DFT results

## La₄BiAsSe₂ [P2/m], Pb-on-Bi substitution, 16.7% Pb doping
vdW-DF3-opt1 results
density of states within about 0.4 eV of the Fermi energy: 0.424 states/eV per atom

## WTi2O6 [C222], Sc substituting for W, 1 in 4
r2SCAN+D3(BJ)-ATM results
density of states within about 0.4 eV of the Fermi energy: 0.182 states/eV per atom
DOS spin polarization near E_F: 47.56 %
total magnetization of the cell: 5 μ_B
maximum local spin moment: 0.540 μ_B

## LaMnSiN [P4/nmm], neutral Si vacancy, 32 atoms per supercell
HSE06 hybrid DFT results
density of states within about 0.4 eV of the Fermi energy: 0.338 states/eV per atom
DOS spin polarization near E_F: -17.24 %
total magnetization of the cell: 27.94 μ_B
maximum local spin moment: 3.851 μ_B

## Co2Pd [P-62m]
GGA-PBEsol results
density of states within about 0.4 eV of the Fermi energy: 0.941 states/eV per atom
DOS spin polarization near E_F: -69.50 %
maximum local spin moment: 1.848 μ_B